Computed values

At the PET-OMAD-S (machine-learned potential) level, a (11-20)-oriented hexagonal Au₂Sb surface (P6₃/mmc) (10.4 Å film) shows a surface energy of 0.9 J/m2.
At the rev-vdW-DF2 level, a (010)-oriented monoclinic Ti₄Mo surface (P2₁/m) (4.4 Å film) (remark: doubtful: it includes the strain energy of another functional's geometry) shows a surface energy of 2.0 J/m2.